| crystal | system | method | remark | log10 of the net rate per site in s⁻¹, ignoring competing reactions (150 °C) | log10 of the net rate per site in s⁻¹, ignoring competing reactions (250 °C) | log10 of the net rate per site in s⁻¹, ignoring competing reactions (350 °C) |
|---|---|---|---|---|---|---|
| bare TiN(100) surface | reaction [C3H3N2]* + Ru(tmm)(CO)3 → [C3H3N2]Ru(tmm)(CO)2* + CO (Ru(tmm)(CO)3 = tricarbonyl(trimethylenemethane)ruthenium) at a full inhibitor layer of imidazole (bound by imidazole → C3H3N2* + ½ H2; 3.9 per nm²), surface cell area 1.78 nm², p = 10 Pa | transition-state theory on r²SCAN+rVV10 | not checked against measurements; a higher saddle may lie on the way; from a constrained structure, not a true saddle; its electronic state is in doubt; other bonds change too; the top may be a constrained point on the way into the layer; with estimated vibrations | -13.9 | -11.7 | -10.2 |
| amorphous SiO<sub>2</sub> with 4.1×10¹⁴ OH/cm² | reaction O-H* + Ru(EtCp)2 → O-Ru(EtCp)* + EtCpH (Ru(EtCp)2 = bis(ethylcyclopentadienyl)ruthenium) at a full inhibitor layer of phenylphosphonic acid (bound by PhPO3H2 + OH* → PC6H6O3* + H2O; 3.4 per nm²), less one molecule per cell,, surface cell area 1.45 nm², p = 10 Pa | transition-state theory on r²SCAN+rVV10 | not checked against measurements; from a constrained structure, not a true saddle; one patch of a glass that a learned potential made; the separated products may be too high; the slab has a lower form; with estimated vibrations | -23.8 | -19.9 | -17.2 |
| amorphous HfO<sub>2</sub> with 6.7×10¹⁴ OH/cm² | reaction [C4H9S]* + InMe3 → Me* + [C4H9S]InMe2 (InMe3 = trimethylindium) at a full inhibitor layer of butanethiol (bound by BuSH + OH* → C4H9S* + H2O; 3.3 per nm²), less one molecule per cell,, surface cell area 1.19 nm², p = 10 Pa | transition-state theory on optB88-vdW//r²SCAN+rVV10 | not checked against measurements; no saddle was found; one patch of a glass that a learned potential made; the products lie above the transition state; with estimated vibrations | -15.5 | -11.5 | -8.7 |